DFT results

| crystal | system | functional | remark | result |
|---|---|---|---|---|
| near-interfacial O_i defect in a heterostructure of a-Al₂O₃ on bixbyite In₂O₃(001) | 7.5 Å into the bixbyite In2O3 from interface 1, bonded to 1 In + 2 O at charge +2, bonded to 4 In at charge -2 | hybrid DFT (HSE06) | one site in one model; the defect moves or rebonds away from this site; its depth differs with its charge; this method missed its lab check | isotropic HFCC (17O) of the atom with the largest spin population, charge state -1 -39.9 MHz |
| carbon interstitial near the interface of nitrided SiO₂ on polar 4H-SiC surfaces | 0.6 Å into the amorphous SiO2 from interface 2, the C face, (000-1), of 4H-SiC against nitrided SiO2, bonded to 1 C + 1 O at charge +2, bonded to 1 C + 1 O + 1 Si at charge -2 | hybrid DFT (HSE06) | one site in one model; this method missed its lab check | isotropic HFCC (17O) of the atom with the largest spin population, charge state +1 -29.0 MHz |
| In vacancy with 2 added H atoms near the amorphous HfO₂/amorphous In₂O₃ interface | in the amorphous In₂O₃, 0.8 Å away from interface 1 | hybrid DFT (HSE06) | one site in one model; this method missed its lab check | isotropic HFCC (17O) of the atom with the largest spin population, charge state +4 -50.3 MHz |
| interstitial O near the interface of amorphous HfO2 on amorphous InGa3Zn2O8 | 3.4 Å into the amorphous HfO2 from interface 2, bonded to 2 Hf + 1 O at charge +2, bonded to 3 Hf at charge -2 | hybrid DFT (HSE06) | one site in one model; this method missed its lab check | isotropic HFCC (17O) of the atom with the largest spin population, charge state +1 -42.8 MHz |
| interstitial oxygen near the interface between amorphous Al₂O₃ and the underlying amorphous SiO₂ | 0.5 Å inward from interface 2 in amorphous Al₂O₃, bonded to 1 O + 1 Si at q = +1 and to 1 Al + 1 Si at q = -2 | hybrid DFT (HSE06) | one site in one model; the defect moves or rebonds away from this site; this method missed its lab check | isotropic HFCC (17O) of the atom with the largest spin population, charge state -1 -82.2 MHz |
| interstitial O near the interface of Al2O3 on GaN(0001) | 5.1 Å into the amorphous Al2O3 from interface 2, the N face, (000-1), of GaN against Al2O3, bonded to 2 Al + 1 O at charge 0, bonded to 3 Al at charge -2 | hybrid DFT (HSE06) | one site in one model; the defect moves or rebonds away from this site; its depth differs with its charge; this method missed its lab check | isotropic HFCC (17O) of the atom with the largest spin population, charge state -1 -54.5 MHz |
| O-deficient site (V_O) with added F close to the a-La₂O₃/a-SiO₂ interface | in the amorphous La₂O₃, 6.1 Å away from interface 1 | hybrid DFT (HSE06) | one site in one model; this method missed its lab check | isotropic HFCC (17O) of the atom with the largest spin population, charge state +2 -76.1 MHz |
| interstitial oxygen near the interface between amorphous ZrO₂ and the underlying amorphous Al₂O₃ | 3.2 Å from interface 2 in a-ZrO₂, bonded to 2 O for q = +2 and to 3 Zr for q = -2 | hybrid DFT (HSE06) | one site in one model; this method missed its lab check | isotropic HFCC (17O) of the atom with the largest spin population, charge state +1 -53.4 MHz |